DFT results

Crystal  Symmetry  Functional  Remark  Shear modulus (Hill average) [GPa]  Young's modulus (Hill average) [GPa]  Poisson's ratio (Hill average)  Longitudinal speed of sound in a polycrystal [km/s]  Transverse speed of sound in a polycrystal [km/s]  Elastic Debye temperature [K]
Fe₂MnRh₆Ti₃  C2/m  PET-OMat-S (machine-learned potential)  not the ground state  71.90  187.9  0.306  5.304  2.802  386.8